a-HfO2-coated a-InGaZn4O7, O atom (bonded to 3 Hf at 2.05 to 2.43 Å; 4.3 Å into the amorphous HfO2 from the interface) in a stack by r²SCAN ΔSCF on HSE06 geometries (remark: atoms' shifts narrowly missed their lab check; one small model of the interface) -> O 1s binding energy shift relative to the average inside the amorphous HfO2 -0.32 eV
HfO2/Ge(001) interface, O atom (bonded to 3 Hf at 2.05 to 2.20 Å; 3.4 Å from the defect's centre; 1.9 Å into the amorphous HfO2 from the interface) at a Ge dangling bond (backed by three Ge) (charge -1; 0.2 Å into the Ge from the interface) in a stack by HSE06 ΔSCF (remark: atoms' shifts narrowly missed their lab check; one small model of the interface; includes a wider rearrangement of the stack) -> O 1s CLS vs. the same atom with the defect absent 0.16 eV